Computed values

We ran r²SCAN+rVV10 on one Rh adatom at the triangular-microfaceted B step of the Cu(111) surface (remark: the adatom is metastable, as it's lower once it enters or rearranges the surface) and found that its nearest-neighbor Cu distance at the step foot is 2.44 Å, its q_Bader at the step foot is -0.30 e and its Hirshfeld spin moment, absolute value, at the step's foot is 0.00 μ_B.

We ran HSE06 hybrid DFT on a Ga dangling bond (backed by three N) near the interface of SiO2 on the polar faces of GaN (0.7 Å into the GaN from interface 1, the Ga face, (0001), of GaN against SiO2) (remark: one site in one model; this method failed its lab check on Si and SiC) and found that its Franck–Condon (vertical) charge transition level, 0 → +1, above the GaN valence band edge is 1.85 eV, its reorganization energy in the final charge state, q = 0 → +1 is 1.15 eV and its mass-weighted displacement ΔQ between charge states +1 and 0 is 4.1 amu^½ Å.